Computed values

r²SCAN with HSE06 band edges predicts that magnesium aluminum oxide spinel [Fd-3m] (remark: only lower bounds) has a p-type limit of EF − EV of 2.44 eV. r²SCAN with HSE06 band edges predicts that Li_Zn in CuZn3InS5 [P1] (1a site, fractional coordinates 0.99, 0.4, 0.79, growth limit where the defect forms most readily) has a ΔHf (EF = E_VBM + Eg/2) of -0.03 eV. DFT (r2SCAN) gives the (10-10) surface of AlB2-type TiB2 [P6/mmm] (ending in half a plane of Ti over B) a perpendicular relaxation of the outermost titanium atoms away from the slab's central plane of -0.13 Å. DFT (r2SCAN) gives a (111)-oriented surface of Na3NiH5 [Cmcm] (Na-terminated, with Na beneath) a γ_surf of 0.39 J/m^2. hybrid DFT (HSE06) predicts that the (001) surface of BaCrF4 [I4/mcm] (ending in half a plane of Cr over 2 F, from the bulk band edges) has an IP of 6.44 eV. hybrid DFT (HSE06) gives Tb_Te in Ta2O3(TeO3)2 [P21/c] (Wyckoff 4e, x = 0.46, y = 0.06, z = 0.83) (remark: 4f levels left out) a (3+/2+) CTL above the VBM of 0.98 eV and a (3+/2+) CTL below the CBM of 3.69 eV. r²SCAN with HSE06 band edges predicts that S_Zn in CdZnS2 [P-4m2] has a zero-phonon line energy E_ZPL for capture of a hole by the defect with charge -1 of 1.77 eV, a reorganization energy for hole capture by the q = -1 defect of 1.06 eV, an average phonon energy ⟨ħω⟩ for hole trapping at a defect of charge -1 of 15 meV, a Huang–Rhys factor S (lower bound, hole capture, q = -1) of 70.0, a classical energy barrier for hole capture by multiphonon emission at charge -1 of 0.12 eV and a PL peak position for radiative hole capture by the -1 charge state of 0.71 eV. DFT (r2SCAN) predicts that a (112)-oriented surface of YIrIn5 [P4/mmm] (terminated by 2 In, with YIrIn beneath) has a perpendicular relaxation of the outermost indium atoms away from the slab's central plane of 0.19 Å. r²SCAN with HSE06 band edges predicts that Er on Ti's site in rutile TiO2 [P42/mnm] (in the growth that favours it most) (remark: further charges may be stable) has a charge-state -1 formation energy (EF at the VB maximum) of 3.00 eV. r²SCAN with HSE06 band edges gives P vacancy in AgPS [Pnma] (in the growth that favours it most) a charge-state +1 formation energy (EF at the VB maximum) of 0.71 eV, a charge-state 0 formation energy (EF at the VB maximum) of 1.19 eV and a charge-state -1 formation energy (EF at the VB maximum) of 1.91 eV. hybrid DFT (HSE06) gives O vacancy in cubic Y2O3 [Ia-3] a (2+/+) CTL above the VBM of 3.09 eV, a (2+/+) CTL below the CBM of 2.56 eV, a (+/0) CTL above the VBM of 4.18 eV, a (+/0) CTL below the CBM of 1.47 eV, a (0/−) CTL above the VBM of 5.37 eV and a (0/−) CTL below the CBM of 0.28 eV. DFT (r2SCAN) predicts that a neutral Ba vacancy in Ba2GaTaO6 [Fm-3m] (Ba-rich) has an unrelaxed formation energy E_f of 10.58 eV and a Δμ_tot of 0.0 μB. r²SCAN+rVV10 with HSE06 band edges predicts that Vac_S in MgHg2S3 [Cmc21] (Wyck. 8b, frac. coords. 0.16 0.33 0.88) has a (2+/0) CTL above the VBM of 0.91 eV and a (2+/0) CTL below the CBM of 0.84 eV. DFT (r2SCAN) gives the (001) surface of Ba2TaO4 [I4/mmm] (ending in BaO over TaO2) a perpendicular relaxation of the outermost barium atoms away from the slab's central plane of 0.05 Å and a perpendicular relaxation of the outermost oxygen atoms away from the slab's central plane of -0.06 Å. DFT (r2SCAN) gives a (110)-oriented surface of DyZn12 [I4/mmm] (terminated by half a layer of Zn, with DyZn2 beneath) a workfunction of 4.12 eV. r²SCAN+rVV10 gives a (110)-oriented surface of Rb4Fe2S5 [P-1] (Rb-terminated, with 2 Rb beneath) a perpendicular relaxation of the outermost rubidium atoms away from the slab's central plane of -0.05 Å. DFT (r2SCAN) predicts that a neutral Ag vacancy in CaAg [Cmcm] (Ag-rich) has a ΔEf of 0.80 eV. hybrid DFT (HSE06) predicts that the (111) surface of Ba2CaPd3O6 [Fmmm] (ending in O over CaPdO, from the bulk band edges) has an IP of 5.36 eV. r²SCAN+rVV10 gives SrCl2·2H2O [C2/c] a bulk layer spacing d of 5.57 Å and a shortest interatomic distance between layers of 2.29 Å. DFT (r2SCAN) predicts that a (001)-oriented surface of SrGa2As2 [P2/m] (SrGa-terminated, with As beneath, from the bulk band edges) has a CBM depth below vacuum of 2.72 eV. hybrid DFT (HSE06) gives a (001)-oriented surface of phospham (PN2H) [P212121] (N-terminated, with H beneath, from the bulk band edges) an IP of 8.31 eV. hybrid DFT (HSE06) predicts that a (010)-oriented surface of MgZn2O3 [Cc] (MgZnO2-terminated, with Zn2O2 beneath, from the bulk band edges) has a CBM depth below vacuum of 3.37 eV. r²SCAN+rVV10 with HSE06 band edges predicts that Sb_i in GaAl2Sb3 [Cc] (in the growth environment that most promotes this defect) has a charge-state +1 formation energy (EF at the VB maximum) of 3.29 eV, a charge-state 0 formation energy (EF at the VB maximum) of 3.58 eV, a charge-state -1 formation energy (EF at the VB maximum) of 4.19 eV and a charge-state -2 formation energy (EF at the VB maximum) of 6.33 eV. hybrid DFT (HSE06) gives a random alloy of AgAlTe1.25S0.75 [I-42d] a calculated bandgap energy of 1.95 eV. DFT (r2SCAN) gives a (0001)-oriented surface of Y5In3 [P63/mcm] (terminated by half a layer of Y, with Y3In3 beneath) a perpendicular relaxation of the outermost yttrium atoms away from the slab's central plane of -0.07 Å. DFT (r2SCAN) predicts that a random solid solution of Al2.533Sb1.467C3 [R-3m] (remark: The cell didn't keep the structure that is given, since its atoms moved up to 1.2 Å from their sites, so its values are those of a distorted form) has an average volume per atom of 14.6 A^3/atom. hybrid DFT (HSE06) predicts that P_i in Sr2ZnP2 [Ibam] has a (+/−) CTL above the VBM of 0.72 eV and a (+/−) CTL below the CBM of 0.68 eV. r²SCAN+rVV10 gives Sr2Au [C2/m] a ΔEf of -0.54 eV atom⁻¹. DFT (r2SCAN) predicts that a (0001)-oriented surface of Y2Ni12P7 [P-6] (YNi6P4-terminated, with YNi6P3 beneath) has a workfunction of 4.56 eV. r²SCAN+rVV10 predicts that a (100)-oriented surface of Zn2TeSe [P-4m2] (ZnSe-terminated, with ZnTe beneath, from the bulk band edges) has a CBM depth below vacuum of 4.02 eV. r²SCAN with HSE06 band edges gives interstitial Sc in ScNbO4 [Pnc2] (remark: further charges may be stable) a PL band width W(300 K) for hole capture by the +2 state of 0.45 eV. hybrid DFT (HSE06) predicts that O_i in eulytite-type BGO (remark: further charges may be stable) has a (+/0) CTL above the VBM of 0.80 eV, a (+/0) CTL below the CBM of 4.15 eV, a (0/2−) CTL above the VBM of 2.00 eV and a (0/2−) CTL below the CBM of 2.95 eV.